{"formula": "TiZrS4", "sg": "P3m1, trigonal", "case": "+1.5% uniaxial strain along [11-20], other dimensions held", "xc": "PBE+D3(BJ)", "mean distance to the closest neighbouring atom [angstrom]": 2.485, "d_min(Ti–first shell) [angstrom]": 2.430, "first-shell Ti bond distance (max.) [angstrom]": 2.459}